Computed values

We ran HSE06 on orthorhombic BaMg2AgSi (space group Fmm2, #42) and found that its near-Fermi-level density of states (DOS, window half-width ≈ 0.4 eV) is 0.374 states/eV per atom. When the point defect Pb_Sn (9-fold site) in hexagonal LaRh6Sn4 (space group P-6m2, #187) (1 in 12) is calculated with HSE12s, the near-Fermi-level density of states (DOS, window half-width ≈ 0.4 eV) is 0.328 states/eV per atom. When the point defect Pb_Sn in trigonal Nb6FeSn2 (space group P31m, #157) (1 in 6) is calculated with r²SCAN, the near-Fermi-level density of states (DOS, window half-width ≈ 0.4 eV) is 0.726 states/eV per atom. When the point defect v_S^{×} (site 2 of 4) in rhombohedral Mg3Pb4S7 (space group R-3m, #166) (42-atom cell) is calculated with PBEsol, the near-Fermi-level density of states (DOS, window half-width ≈ 0.4 eV) is 0.078 states/eV per atom. We ran WC on Zn substituting for Cu (site 3 of 3) in Sr2LaCu9 (space group C2/m) (1 in 27) and found that its near-Fermi-level density of states (DOS, window half-width ≈ 0.4 eV) is 0.523 states/eV per atom. When the point defect v_Zn^{×} (site 3 of 3) in tetragonal ScZr4Zn5 (space group P4/mmm, #123) (40-atom cell) is calculated with r²SCAN, the near-Fermi-level density of states (DOS, window half-width ≈ 0.4 eV) is 0.677 states/eV per atom. When tetragonal BaMgPt2Zn (space group I-4m2, #119) is calculated with PBEsol, the near-Fermi-level density of states (DOS, window half-width ≈ 0.4 eV) is 0.360 states/eV per atom. We ran LDA on tetragonal Pd2Au2Al (space group I4/mmm, #139) and found that its near-Fermi-level density of states (DOS, window half-width ≈ 0.4 eV) is 0.316 states/eV per atom. When the point defect Bi_Ge (site 1 of 5) in monoclinic Sn3Si3CGe5 (space group Cm, #8) (1 in 15) is calculated with EV93, the near-Fermi-level density of states (DOS, window half-width ≈ 0.4 eV) is 0.141 states/eV per atom. We ran SOGGA11 on the point defect v_Cu^{×} (next to 2 Al, 4 Cu and 5 Pt) in triclinic Pt4Cu3Al3 (space group P1, #1) (30-atom cell) and found that its near-Fermi-level density of states (DOS, window half-width ≈ 0.4 eV) is 0.411 states/eV per atom. When the point defect Sr_Y in cubic Laves phase YCo2 (12.5% Sr) is calculated with PBEsol, the near-Fermi-level density of states (DOS, window half-width ≈ 0.4 eV) is 1.203 states/eV per atom, the spin polarisation of the electronic states near the Fermi level is -56.68 %, the net magnetic moment of the simulation cell (spin only) is 15.52 μB and the largest atomic spin magnetic moment is 1.226 μB. When L12 TiPd3 is calculated with PBEsol (remark: doubtful: the average over energy may be far from the value at the Fermi level itself, and can even change the other way), the near-Fermi-level density of states (DOS, window half-width ≈ 0.4 eV) is 0.872 states/eV per atom. When the point defect Ni_Pt (11-fold site) in tetragonal Pt5SnP (space group P4/mmm, #123) (1 in 20) is calculated with r²SCAN, the near-Fermi-level density of states (DOS, window half-width ≈ 0.4 eV) is 0.359 states/eV per atom. We ran r²SCAN on the point defect Pb_Zr (site 1 of 2) in rhombohedral Hf3Zr4TaN8 (space group R-3m, #166) (1 in 8) and found that its near-Fermi-level density of states (DOS, window half-width ≈ 0.4 eV) is 0.335 states/eV per atom. We ran PBEsol on the point defect v_Np^{×} in cubic NpAl2 (space group Fd-3m, #227) (24-atom cell) and found that its near-Fermi-level density of states (DOS, window half-width ≈ 0.4 eV) is 1.790 states/eV per atom, its spin polarisation of the electronic states near the Fermi level is 68.96 %, its net magnetic moment of the simulation cell (spin only) is 29.04 μB and its largest atomic spin magnetic moment is 3.683 μB. We ran optB86b-vdW on the point defect v_In^{×} (site 4 of 5) in rhombohedral In5Ga2As2Sb5 (space group R3m, #160) (42-atom cell) and found that its near-Fermi-level density of states (DOS, window half-width ≈ 0.4 eV) is 0.220 states/eV per atom. We ran PBEsol+U on Cu3InO6 (space group Cmmm) and found that its near-Fermi-level density of states (DOS, window half-width ≈ 0.4 eV) is 0.317 states/eV per atom, its spin polarisation of the electronic states near the Fermi level is -11.16 % and its largest atomic spin magnetic moment is 0.863 μB. When a neutral Zn interstitial in ScNiZn3 (space group Pm-3m) (30-atom cell) is calculated with optB86b-vdW, the near-Fermi-level density of states (DOS, window half-width ≈ 0.4 eV) is 0.470 states/eV per atom. When a neutral Sn-on-Sb antisite in La4SnSb2 (space group I-42d) (28-atom cell) is calculated with PBEsol, the near-Fermi-level density of states (DOS, window half-width ≈ 0.4 eV) is 0.840 states/eV per atom. We ran r2SCAN+SOC on orthorhombic PtSi and found that its near-Fermi-level density of states (DOS, window half-width ≈ 0.4 eV) is 0.243 states/eV per atom. When SnSi3C2Ge2 (space group P3m1) is calculated with GFN1-xTB (tight binding), the near-Fermi-level density of states (DOS, window half-width ≈ 0.4 eV) is 0.098 states/eV per atom. When monoclinic Zr5TaRu8Al2 (space group P2/m, #10) is calculated with PBEsol, the near-Fermi-level density of states (DOS, window half-width ≈ 0.4 eV) is 0.274 states/eV per atom and the frequency of the highest optical mode at Γ in the computed cell is 321.2 cm^-1. When tetragonal V2MoRu (space group P4/mmm, #123) is calculated with PBEsol, the near-Fermi-level density of states (DOS, window half-width ≈ 0.4 eV) is 0.667 states/eV per atom. We ran LDA on a neutral Sb-on-Bi antisite in PtBiSb (space group P213) (24-atom cell) and found that its near-Fermi-level density of states (DOS, window half-width ≈ 0.4 eV) is 0.259 states/eV per atom.